First-principles data

crystal, system, theory, remark, C_Q (e²qQ/h) of ¹⁷O [MHz]
low-density a-InGaZnO₄ (ρ = 5.24 g/cm³), "O atom (bonded to 2 In and 1 Ga at 1.82 to 2.44 Å), defect-free, quenched sample 4", LAK on r2SCAN geometries, such values missed their lab check; a learned potential made the glass, 5.53